Simulation summary

Task: estimate the r2SCAN+U result for Y3TiO6 (P21/c).
Answer: mass density 5.30 g/cc and formation energy with respect to competing phases 81 meV atom⁻¹

Task: estimate the r2SCAN+rVV10 result for Mg3Sb2As4 (C2/c, no. 15).
Answer: magnetic moment per atom 0.00 μB/atom

Task: estimate the r2SCAN+rVV10 result for VCu2Bi (Pmm2, no. 25).
Answer: mass density 9.48 g/cc, formation energy with respect to competing phases 39 meV atom⁻¹, cohesive energy (E_coh) 3.91 eV atom⁻¹ and total DOS at the Fermi energy 0.38 per eV per atom

Q: What does DFT (PBEsol) give for HfAlC (P3, no. 143)?
A: The ΔHf is -0.63 eV atom⁻¹.

Q: What does r2SCAN+rVV10 give for Au5SbS4 (Cm)?
A: The magnetic moment per atom is 0.00 μB/atom.

Q: What does r2SCAN meta-GGA give for CrNi2Ga2 (Pm)?
A: The magnetic moment per atom is 0.00 μB/atom.

Q: What does r2SCAN meta-GGA give for Li5Cd4Al2VS12 (P2)?
A: The calculated E_gap is 1.00 eV.

Q: What does r2SCAN+rVV10 give for Ge2TaSe4 (P3m1, no. 156)?
A: The average volume per atom is 22.5 Å³/atom.

Q: What does r2SCAN meta-GGA give for Sr2MoOS3 (Cmcm)?
A: The mass density is 4.34 g/cc and the cohesive energy (E_coh) is 4.91 eV atom⁻¹.

Task: estimate the r2SCAN+rVV10 result for PtSi2As4 (C2/m, no. 12).
Answer: mass density 6.08 g/cc, formation energy with respect to competing phases 35 meV atom⁻¹ and cohesive energy (E_coh) 4.29 eV atom⁻¹

Q: What does r2SCAN meta-GGA give for Y6FeNi (P2_1/m, no. 11)?
A: The average volume per atom is 26.9 Å³/atom.

Task: estimate the PBEsol+DMFT at 600 K with a fixed double counting, paramagnetic result for Ti8MnPd3In4 (P4/mmm) (double counting: fixed, bands: pbesol, kelvin: 600).
Answer: energy gap from paramagnetic DMFT 0.0 eV, DMFT quasiparticle mass enhancement m*/mb 1.33, Sommerfeld coefficient γ per formula unit from DMFT 62.7 mJ/(mol K²), long-time local moment from DMFT 0.33 μB and instantaneous local moment from dynamical mean-field theory 2.03 μB